1. orthorhombic Ag2HgSeI2 (space group Cmc21): HSE06 hybrid DFT me* 0.26 mₑ
2. trigonal ScZrN (space group P3m1), oxygen atom occupying a nitrogen lattice site, 1 in 9: r2SCAN+D3(BJ)-ATM substitution energy -1.88 eV
3. orthorhombic Hf6MnZn5(001) slab (space group Immm), 6.8 Å film: r2SCAN+rVV10 E_vac − EF 4.55 eV
4. orthorhombic Ti3B4(010) slab (space group Immm), 6.5 Å film: PET-OMAD-S (machine-learned potential) surface formation energy 3.61 J/m²